Sc₃In₂GaN₆ (space group No. 38), neutral vacancy on the Sc sublattice (site 3 of 3), 24-atom cell, chemical potentials of the pure elements
functional: SevenNet-0+D3(BJ) (machine-learned potential)
defect formation enthalpy ΔHf: 8.46 eV

Y₅Bi₄Sb (space group No. 71)
functional: SCAN
remark: doubtful: it includes the strain energy of another functional's geometry
ΔHf: -1.13 eV atom⁻¹

Hf₂AlC MAX phase, (10-10) face, slab thickness = 8.4 Å
functional: r²SCAN
WF: 3.92 eV

RuPdP (space group F-43m), (110) surface, 5.9 Å film
functional: SCAN+rVV10
remark: doubtful: it includes the strain energy of another functional's geometry
surface formation energy: 1.97 J/m2

Ti₃Mo₂Ni (space group No. 123), substitutional Zr on the Ti site (14-fold site), 8.33% Zr-doped
functional: GGA-PBEsol
DOS within ~0.4 eV of EF: 1.072 states/eV per atom

K₂SrZn₂S₄ (space group No. 12), (010) face, slab thickness = 4.0 Å
functional: r2SCAN+D3(BJ)-ATM
calculated minimum vertical band gap: 2.968 eV

CaPd₂Sn (space group No. 194)
functional: HSE06
remark: doubtful: it includes the strain energy of another functional's geometry
ΔHf: -0.87 eV atom⁻¹

Y6Ga6Se2S (space group C2/m)
functional: BEEF-vdW
DOS within ~0.4 eV of EF: 0.248 states/eV per atom

CrNbCN (space group No. 160), substitutional Sn on the Nb site, substitution level 1/7
functional: GGA-PBEsol
ΔE_sub: 5.29 eV

Y₄N₂STe₂ (space group No. 12), (110) face, slab thickness = 11.1 Å
functional: vdW-DF-cx
calculated band gap: 1.43 eV

NaLiTe (space group No. 62), (010) face, slab thickness = 6.8 Å
functional: GAM
surface formation energy: 0.32 J/m2

Sn2PtSe6 (space group C2/m)
functional: r²SCAN
remark: doubtful: it includes the strain energy of another functional's geometry
ΔHf: -0.46 eV atom⁻¹

Sc₆TeSe (space group No. 38)
functional: HISS+SOC
atomic volume: 22.5 A^3/atom

Y₂ZnO₄ (space group No. 12), substitutional Ti on the Y site (site 2 of 2), substitution level 1/8
functional: r²SCAN
total magnetic moment per cell: 1 μ_B
maximum spin magnetic moment on a single atom: 0.070 μ_B

C15 NbCr₂ (space group No. 227), substitutional Al on the Nb site, substitution level 1/8
functional: r²SCAN
lattice parameter a: 6.886 Å
average bond length at the dopant site (16 nearest neighbors): 2.856 Å
per-atom volume change ΔV/V0: -1.210 %

Ir₃Ni (space group No. 123), (110) face, slab thickness = 5.7 Å
functional: GGA-PBEsol
DOS within ~0.2 eV of EF: 1.328 states/eV per atom

cubic BaFeO₃ (space group No. 221)
functional: LDA+U
DOS within ~0.4 eV of EF: 0.473 states/eV per atom
spin polarisation of the electronic states near the Fermi level: 18.60 %
maximum spin magnetic moment on a single atom: 3.906 μ_B

Cr₆GaGe (space group No. 200), substitutional Sn on the Ga site, substitution level 1/4
functional: PET-MAD-S 1.6 (machine-learned potential)
ΔE_sub: 1.70 eV

Sn₂Si₃C₂Ge₃ (space group No. 5), substitutional Pb on the Sn site, substitution level 1/6
functional: HSE06
remark: doubtful: it includes the strain energy of another functional's geometry
ΔE_sub: 0.78 eV

Ta₃Ru₄Al (space group No. 123)
functional: r2SCAN+SOC
DOS within ~0.4 eV of EF: 0.522 states/eV per atom

MgPbSnSe₃ (space group No. 156)
functional: PET-OMAD-S (machine-learned potential)
Hill-averaged shear modulus GH: 25.23 GPa
VRH Young's modulus: 65.30 GPa
elastic tensor component C11: 80.32 GPa
elastic tensor component C12: 31.20 GPa
elastic tensor component C13: 43.27 GPa
elastic tensor component C33: 80.35 GPa

Rh₂In₂Sn, (10-10)-cut slab, with a thickness of about 8 Å, orientation given in the ordered crystal's own axes
functional: HSE06
calculated band gap: 0.00 eV

In₂BAs₃ (space group No. 156), substitutional Cd on the In site (site 4 of 4), substitution level 1/16
functional: LDA
remark: doubtful: it includes the strain energy of another functional's geometry
ΔE_sub: 0.37 eV

Ti₅Ru₄Al (space group No. 123)
functional: MGGAC
calculated band gap: 0.00 eV

HgZn₃Te₄ (space group No. 8), (010) face, slab thickness = 6.5 Å
functional: HSE06
surface formation energy: 0.24 J/m2

V₅S₈ (space group No. 12), substitutional Zr on the vanadium site (site 1 of 3), substitution level 1/10
functional: r²SCAN
total magnetic moment per cell: 17 μ_B
maximum spin magnetic moment on a single atom: 1.984 μ_B

xifengite (Fe₅Si₃), substitutional Mo on the Si site, substitution level 1/12
functional: GGA-PBEsol
DOS within ~0.4 eV of EF: 0.842 states/eV per atom
spin polarisation of the electronic states near the Fermi level: -31.10 %
total magnetic moment per cell: 27.14 μ_B
maximum spin magnetic moment on a single atom: 1.758 μ_B

BeCu₂I₄ (space group No. 121)
functional: WC
harmonic mean of the directional hole effective masses: 0.690 m₀

TaPd (space group No. 129), substitutional Be on the Pd site, substitution level 1/16
functional: r²SCAN
DOS within ~0.4 eV of EF: 0.594 states/eV per atom

BaSr₂O₃ (space group No. 71), (100) face, slab thickness = 9.2 Å
functional: HISS
calculated band gap: 3.04 eV

SrPdTe (space group No. 109)
functional: GGA-PBEsol
atomic volume: 26.3 A^3/atom

Cs2NbCl4I2 (space group I4/mmm), (100) surface, 3.9 Å film
functional: r²SCAN
surface formation energy: 0.12 J/m2